crystal; case; method; remark; result
Al substituting for Hf at the 180° domain wall on (110) in ferroelectric orthorhombic (Pca2_1) Hf0.5Zr0.5O2; with the tetragonal pattern reversed and the polar layers in register, cations ordered in planes that alternate along c, charge -1, defect at (0.5, 0.5, 0) of the non-polar parent's cell, one defect per 74 Å² of wall; LDA on r²SCAN+rVV10 geometries; "not checked against measurements; uncorrected for its images' field, which can attract the wall"; "binding energy of the defect to the domain wall, positive for attraction 0.203 eV; magnitude of the defect energy difference between the two domains 0.000 eV"
Si in place of Al at the 180° domain wall on (21-30) in wurtzite AlN; an IDB* with a kink every 2½ cells, whose step moves those kinks, charge +1, one defect per 82 Å² of wall; r²SCAN on r²SCAN+rVV10 geometries; "not checked against measurements; uncorrected for its images' field, which can attract the wall"; "binding energy of the defect to the domain wall, positive for attraction 0.093 eV; magnitude of the defect energy difference between the two domains 0.000 eV"
Hf-on-Nb substitutional defect at the 180° ferroelectric domain wall parallel to (11-20) in R3c LiNbO3; the Y wall, charge -1, defect at (0, 0, 0) of the non-polar parent's rhombohedral cell, one defect per 82 Å² of wall; r²SCAN+rVV10; "not checked against measurements; uncorrected for its images' field, which can attract the wall"; "binding energy of the defect to the domain wall, positive for attraction 0.092 eV; magnitude of the defect energy difference between the two domains 0.001 eV"
N vacancy at the 180° domain wall on (11-20) in wurtzite AlN; the armchair inversion boundary, charge +1, one defect per 107 Å² of wall; PBEsol on r²SCAN+rVV10 geometries; "not checked against measurements; uncorrected for its images' field, which can attract the wall"; "binding energy of the defect to the domain wall, positive for attraction 0.203 eV; magnitude of the defect energy difference between the two domains 0.000 eV"
a vacancy of N at the 180° domain wall on (21-30) in wurtzite GaN; an IDB* with a kink every 2½ cells, whose step moves those kinks, charge +3, one defect per 87 Å² of wall; HSE06 on r²SCAN+rVV10 geometries; "not checked against measurements; one structure has almost no gap; an electronic state is unsure; uncorrected for its images' field, which can attract the wall"; "binding energy of the defect to the domain wall, positive for attraction 0.437 eV; magnitude of the defect energy difference between the two domains 0.001 eV"
Hf substituting for Zr at the 180° domain wall on (100) in ferroelectric orthorhombic (Pca2_1) Hf0.5Zr0.5O2; with the tetragonal pattern kept and the polar layers in register, cations ordered in planes that alternate along c, charge 0, defect at (0.5, 0, 0.5) of the non-polar parent's cell, one defect per 51 Å² of wall; PBEsol on r²SCAN+rVV10 geometries; "not checked against measurements; the fixed cell favours places midway through a step"; binding energy of the defect to the domain wall, positive for attraction 0.002 eV
protonic defect bonded to O at the (010) 180° domain wall of ferroelectric orthorhombic HfO2 (space group Pca2₁); with the tetragonal pattern kept and the polar layers in register, charge +1, defect at (0.25, 0.75, 0.25) of the non-polar parent's cell, 3-fold O site, one defect per 53 Å² of wall; PBEsol on r²SCAN+rVV10 geometries; "not checked against measurements; the proton changes its anion as the wall passes; a lower form on the path isn't counted; uncorrected for its images' field, which can attract the wall"; binding energy of the defect to the domain wall, positive for attraction -0.009 eV
Mg-for-Al substitution at the (21-30) 180° domain wall of wurtzite-structure AlN; an IDB* with a kink every 2½ cells, whose step moves those kinks, at +4% biaxial strain across the polar axis, charge -1, one defect per 83 Å² of wall; HSE06 on r²SCAN+rVV10 geometries; "not checked against measurements; uncorrected for its images' field, which can attract the wall"; "binding energy of the defect to the domain wall, positive for attraction 0.123 eV; magnitude of the defect energy difference between the two domains 0.000 eV"
P-for-N substitution at the (10-10) 180° domain wall of wurtzite-structure GaN; the zigzag inversion boundary IDB*, charge 0, one defect per 99 Å² of wall; LDA on r²SCAN+rVV10 geometries; not checked against measurements; "binding energy of the defect to the domain wall, positive for attraction 0.016 eV; magnitude of the defect energy difference between the two domains 0.000 eV"
substitutional N_O at the 180° domain boundary on (100) in tetragonal BaTiO3; with a and b clamped to SrTiO3, charge -1, defect at (0.5, 0.5, 0) of the non-polar parent's cell, one defect per 65 Å² of wall; PBEsol on r²SCAN+rVV10 geometries; "not checked against measurements; uncorrected for its images' field, which can attract the wall"; "binding energy of the defect to the domain wall, positive for attraction 0.010 eV; magnitude of the defect energy difference between the two domains 0.000 eV"
substitutional F_O at the 180° domain boundary on (100) in tetragonal PbTiO3; with a and b clamped to SrTiO3, charge +1, defect at (0, 0.5, 0.5) of the non-polar parent's cell, one defect per 65 Å² of wall; r²SCAN+rVV10; "not checked against measurements; uncorrected for its images' field, which can attract the wall"; "binding energy of the defect to the domain wall, positive for attraction 0.087 eV; magnitude of the defect energy difference between the two domains 0.001 eV"
Si_Hf defect at the head-to-tail 90° (011) domain wall in Pca21 HfO2; a twin that exchanges b and c, by the operation (a,c,b), charge 0, defect at (0, 0, 0) of the non-polar parent's cell, one defect per 74 Å² of wall; PBEsol on r²SCAN+rVV10 geometries; "not checked against measurements; the wall slides freely from some places"; binding energy of the defect to the domain wall, positive for attraction 0.483 eV